Computed values

HfTiSe4 (P21/m) was studied in r2SCAN, where its cell parameter a equals 6.784 Å, its b equals 3.840 Å, its c lattice constant equals 10.65 Å, its ρ<sub>calc</sub> equals 6.814 g/cm^3, its mean nearest-neighbor separation equals 2.618 Å and its β (conventional cell) equals 107.7 °.